Simulation summary

compound; symmetry; system; functional; remark; result
amorphous In-Zn oxide (In:Zn = 1:1); -; "O atom (bonded to 2 In and 1 Zn; 3.98 Å from the defect) at an O vacancy with one H 2.2 Å away (charge -1; as H on metal; the missing O was bonded to 2 In and 1 Zn; the metals nearest to the vacant site are Zn at 1.7 Å, In at 1.7 Å, In at 1.9 Å, Zn at 3.1 Å and Zn at 3.5 Å)"; HSE06 on r²SCAN geometries; "such values missed their lab check; a learned potential made the glass; it may ionize in a larger cell; metals trap two of the electrons, and in HSE06 such forms are almost never as stable as charge +1"; C_Q (e²qQ/h) of ¹⁷O 5.31 MHz
Nb; Im3̄m, cubic; substitutional Ru on the Nb site at the 1/2⟨111⟩ edge dislocation, b = 1/2⟨111⟩, ξ ∥ ⟨112⟩, (110) glide plane, defect repeated periodically every 8.0 Å along the line; PBEsol; the same calculation in r2SCAN missed its lab check in other metals; segregation energy to the dislocation, sign chosen so that positive means attraction 0.12 eV